compound, system, functional, remark, result
gas-phase reaction Ti(CH3)2Cp2 → Ti(CH3)2Cp + Cp, -, ωB97M(2)//PBE0-D3(BJ), not checked against measurements, reaction enthalpy at 298 K 351.2 kJ/mol
the gas-phase reaction Co(MeCp)2 + H2 → Co(MeCp)H + MeCpH, -, r2SCAN-D4//PBE0-D3(BJ), not checked against measurements; a ground state's spin is unsure, reaction enthalpy at 298 K 200.2 kJ/mol
the gas-phase reaction Al(C2H5)Br2 → Al(C2H5)Br + Br, -, ωB97M-V//PBE0-D3(BJ), not checked against measurements, reaction enthalpy at 298 K 422.2 kJ/mol
gas-phase reaction HfCp2(NMe2)2 → HfCp2H(NMe2) + MeN=CH2, -, PBE0-D3(BJ), not checked against measurements, reaction enthalpy at 298 K 157.4 kJ/mol; entropy of reaction at 298 K and 1 bar 184 J/(mol K)
gas-phase reaction HfCpCl3 → HfCpCl2 + Cl, -, rev-vdW-DF2//PBE0-D3(BJ), not checked against measurements, reaction enthalpy at 298 K 485.4 kJ/mol
gas-phase reaction GeMe3(NEt2) → GeHMe3 + EtN=CHMe, -, r2SCAN-D4//PBE0-D3(BJ), not checked against measurements, reaction enthalpy at 298 K 76.7 kJ/mol
gas-phase reaction SeH(OEt) → Se + EtOH, -, CCSD(T)//PBE0-D3(BJ), not checked against measurements, reaction enthalpy at 298 K 89.8 kJ/mol
the gas-phase silylation Co(CH2CHCH2)(CO)3 + Si2H6 → Co(SiH3)(CO)3 + SiH3CH2CHCH2, -, PW6B95-D3(BJ)//ωB97X-D3(BJ), not checked against measurements, enthalpy of reaction at 298 K 29.6 kJ/mol
gas-phase reaction SiCl3(CH2CH2CH3) + Si(CH3)(OSiH3)3 → SiCl2(CH3)(CH2CH2CH3) + SiCl(OSiH3)3, second reactant: a molecular model of a methyl; surface modeled: a low-k organosilicate, ωB97M-V//ωB97X-D3(BJ), not checked against measurements, enthalpy of reaction at 298 K -5.4 kJ/mol; ΔG_r at 1 bar and 100 °C -14.2 kJ/mol; ΔG_r at 1 bar and 200 °C -15.8 kJ/mol; ΔG_r at 1 bar and 300 °C -17.3 kJ/mol; ΔG_r at 1 bar and 400 °C -18.7 kJ/mol
gas-phase reaction cyclo[CH(SiH3)CHCHCHCH] → CpH + SiH2, -, r2SCAN+rVV10//PBE0-D3(BJ), not checked against measurements, reaction enthalpy at 298 K 265.5 kJ/mol
gas-phase reaction Al(C2H5)Cl2 → Al(C2H5)Cl + Cl, -, optB88-vdW//PBE0-D3(BJ), not checked against measurements, reaction enthalpy at 298 K 473.2 kJ/mol
gas-phase reaction Ni(CH2CHCH2)Cp → Ni(CH2CHCH2) + Cp, -, CCSD(T)//PBE0-D3(BJ), not checked against measurements; a large T1 diagnostic, reaction enthalpy at 298 K 445.3 kJ/mol
gas-phase reaction Si(CH3)3(OCH3) + Si(CH3)(OSiH3)3 → Si(CH3)4 + Si(OCH3)(OSiH3)3, second reactant: a molecular model of a methyl; surface modeled: a low-k organosilicate, r2SCAN-D4//ωB97X-D3(BJ), not checked against measurements, enthalpy of reaction at 298 K -3.1 kJ/mol
gas-phase reaction Ru(tmm)(CO)2 + Si(OH)(CH3)(OSiH3)2 → RuH(OSi(CH3)(OSiH3)2)(tmm)(CO)2, second reactant: a molecular model of a silanol beside a methyl; surface modeled: a low-k organosilicate; tmm: trimethylenemethane, PW6B95-D3(BJ)//ωB97X-D3(BJ), "not checked against measurements; the pair has a much lower bound form, so the molecule may stay on the site instead; a species has a lower, rearranged form; a species is a high-lying triplet, not what would really form", enthalpy of reaction at 298 K 147.6 kJ/mol
the gas-phase reaction ZnMe(NEt2) → ZnHMe + EtN=CHMe, -, CCSD(T)//PBE0-D3(BJ), not checked against measurements, reaction enthalpy at 298 K 104.8 kJ/mol
the gas-phase reaction Te(NEt2)2 → Te(NHEt)(NEt2) + C2H4, -, PBE0-D3(BJ), not checked against measurements, reaction enthalpy at 298 K 87.3 kJ/mol; entropy of reaction at 298 K and 1 bar 172 J/(mol K)
"Rh(acac) + HCl → RhH(acac)Cl (oxidative addition, gas phase)", acac: acetylacetonate, PW6B95-D3(BJ)//ωB97X-D3(BJ), the same calculation in ωB97M-V missed its lab check on transition metals' reaction enthalpies; a ground state's spin is unsure, enthalpy of reaction at 298 K -155.1 kJ/mol
gas-phase reaction Ti(OMe)3(OEt) → TiH(OMe)3 + MeCHO, -, r2SCAN-D4//PBE0-D3(BJ), not checked against measurements, reaction enthalpy at 298 K 220.5 kJ/mol
gas-phase reaction cyclo[C(CH(CH3)2)CH2CH2C(CH3)CHCH] → cyclo[C(C(CH2)(CH3))CH2CH2C(CH3)CHCH] + H2, -, CCSD(T)//PBE0-D3(BJ), not checked against measurements, reaction enthalpy at 298 K 106.1 kJ/mol
gas-phase reaction Ir(thd)(CO)2 + H2 → IrH(CO)2 + Hthd, "thd: 2,2,6,6-tetramethyl-3,5-heptanedionato", ωB97M(2)//PBE0-D3(BJ), not checked against measurements, reaction enthalpy at 298 K 204.3 kJ/mol
vapor-phase ligand metathesis of RhF6 with AlCl3 giving RhClF5 and AlCl2F, -, CCSD(T)//ωB97X-D3(BJ), not checked against measurements, enthalpy of reaction at 298 K -70.7 kJ/mol
gas-phase reaction IrCl(CO)2 + NH3 → Ir(NH2)(CO)2 + HCl, -, CCSD(T)//PBE0-D3(BJ), not checked against measurements, reaction enthalpy at 298 K 49.5 kJ/mol
vapor-phase ligand metathesis of Nb(CH3O)5 with BH3 giving NbH(CH3O)4 and BH2OCH3, -, PBE0-D3(BJ)//ωB97X-D3(BJ), not checked against measurements, enthalpy of reaction at 298 K -42.8 kJ/mol
gas-phase reaction Co(CH2CHCH2)(CO)3 → Co(CO)3 + CH2CHCH2, -, optB88-vdW//PBE0-D3(BJ), not checked against measurements, reaction enthalpy at 298 K 259.0 kJ/mol
the gas-phase reaction MoO2I → MoOI + O, -, PBE0-D3(BJ), not checked against measurements, reaction enthalpy at 298 K 586.9 kJ/mol; entropy of reaction at 298 K and 1 bar 142 J/(mol K)
vapor-phase ligand metathesis of WOF4 with AlCl3 giving WOClF3 and AlCl2F, -, PW6B95-D3(BJ)//ωB97X-D3(BJ), not checked against measurements, enthalpy of reaction at 298 K -1.2 kJ/mol
gas-phase CH3CH2I activation by RhCl(CO) through oxidative addition to yield Rh(C2H5)ClI(CO), -, ωB97M-V//ωB97X-D3(BJ), this method missed its lab check on transition metals' reaction enthalpies, enthalpy of reaction at 298 K -148.1 kJ/mol; ΔG_r at 1 bar and 100 °C -83.8 kJ/mol; ΔG_r at 1 bar and 200 °C -66.5 kJ/mol; ΔG_r at 1 bar and 300 °C -49.4 kJ/mol; ΔG_r at 1 bar and 400 °C -32.4 kJ/mol
gas-phase reaction CH3C(CH3)NC(CH3)O → CH3C(CH3)NCO + CH3, -, ωB97M(2)//PBE0-D3(BJ), -, reaction enthalpy at 298 K 316.3 kJ/mol
the gas-phase ligand exchange In(CH3)3 + AlH3 → InH(CH3)2 + AlH2(CH3), -, PBE0-D3(BJ)//ωB97X-D3(BJ), not checked against measurements, enthalpy of reaction at 298 K -26.3 kJ/mol
gas-phase reaction Pb(NMe2)2 → PbH(NMe2) + MeN=CH2, -, CCSD(T)//PBE0-D3(BJ), not checked against measurements, reaction enthalpy at 298 K 103.2 kJ/mol
gas-phase reaction AlHBr2 → AlBr + HBr, -, PBE0-D3(BJ), the same calculation in ωB97M-V missed its lab check, reaction enthalpy at 298 K 212.0 kJ/mol; entropy of reaction at 298 K and 1 bar 127 J/(mol K)
gas-phase oxidative addition WCp2 + H2O → WHCp2(OH), -, ωB97M-V//ωB97X-D3(BJ), this method missed its lab check on transition metals' reaction enthalpies; strong spin-orbit coupling is left out, enthalpy of reaction at 298 K -136.3 kJ/mol; ΔG_r at 1 bar and 100 °C -70.1 kJ/mol; ΔG_r at 1 bar and 200 °C -52.9 kJ/mol; ΔG_r at 1 bar and 300 °C -35.8 kJ/mol; ΔG_r at 1 bar and 400 °C -19.0 kJ/mol